{"formula": "HfSnSi2O8", "sg": "I-4m2", "xc": "PET-OMat-S (machine-learned potential)", "elastic constant C44 [GPa]": 91.38, "Poisson's ratio (Hill average)": 0.295, "longitudinal speed of sound in a polycrystal [km/s]": 7.319, "transverse speed of sound in a polycrystal [km/s]": 3.943, "elastic Debye temperature [K]": 589.1}
{"formula": "tetragonal Ti2Pt", "sg": "I4/mmm, #139", "xc": "rev-vdW-DF2", "lowest optical phonon at the zone centre (negative if imaginary) [cm⁻¹]": 144.4}
{"formula": "cubic Nb3Ni", "sg": "Pm-3n, #223", "xc": "DFT-HSE06", "density of states within about 0.2 eV of the Fermi level [states/eV per atom]": 0.811, "shear modulus (Hill average) [GPa]": 87.82, "Young's modulus (Hill average) [GPa]": 229.3, "elastic constant C11 [GPa]": 381.7, "elastic constant C12 [GPa]": 103.9, "elastic constant C44 [GPa]": 64.05}
{"formula": "PF3", "sg": "Ama2", "case": "at 1.5 GPa", "xc": "DD-RSH-CAM", "calculated smallest direct gap [eV]": 10.83}
{"formula": "orthorhombic Cs4Au2SbP", "sg": "Amm2, #38", "xc": "LAK", "formation energy [eV/atom]": -0.66}
{"formula": "rhombohedral InGa5Sb6", "sg": "R3, #146", "case": "biaxially strained by +2% in the (0001) plane", "xc": "DFT-HSE06", "calculated smallest direct gap [eV]": 0.307, "energy relative to the unstrained cell [meV/atom]": 8.688, "mean in-plane stress, positive in tension [GPa]": 2.564}
{"formula": "tetragonal LuTi2Ga4", "sg": "I4/mmm, #139", "case": "uniaxial strain ε = +1.2% along [001]", "xc": "DFT (LDA)", "density of states within about 0.2 eV of the Fermi level [states/eV per atom]": 0.834}
{"formula": "NbCoSn half-Heusler", "xc": "DD-RSH-CAM", "calculated band gap [eV]": 1.10}
{"formula": "Au4PdSn3", "sg": "Pmm2", "xc": "optPBE-vdW", "formation energy [eV/atom]": -0.09}
{"formula": "tetragonal Ba4Hf3O10", "sg": "I4/mmm, #139", "case": "applied [100]–[001] shear of +1.5%", "xc": "DFT-PBEsol", "lowest optical phonon at the zone centre (negative if imaginary) [cm⁻¹]": 50.06}
{"formula": "cubic TiV2Ru", "sg": "F-43m, #216", "case": "P = 9 GPa", "xc": "DFT-HSE06", "remark": "without LO-TO splitting", "highest zone-center phonon [cm-1]": 308}
{"formula": "orthorhombic AgAsSnS4", "sg": "Imma, #74", "xc": "DFT (LDA)", "calculated band gap [eV]": 0.36}
{"formula": "stannite-type Cu2ZnSiTe4", "case": "+2.4% (100) biaxial strain, out-of-plane dimension fixed", "xc": "DFT-PBEsol", "lowest optical phonon at the zone centre (negative if imaginary) [cm⁻¹]": 57.11}
{"formula": "cubic hafnium(IV) sulfide", "sg": "Fd-3m, #227", "xc": "DFT-PBEsol", "shear modulus (Hill average) [GPa]": 31.51, "Young's modulus (Hill average) [GPa]": 76.99, "elastic constant C11 [GPa]": 75.86, "elastic constant C12 [GPa]": 31.23, "elastic constant C44 [GPa]": 39.70, "highest zone-centre vibration of the computed cell [cm⁻¹]": 330.1}
{"formula": "orthorhombic In2GaAlSb4", "sg": "Amm2, #38", "xc": "HISS", "electron effective mass [m_e]": 0.07}
{"formula": "orthorhombic TiMo2B4", "sg": "Immm, #71", "xc": "DFT-HSE06", "volume [Å³/atom]": 9.4}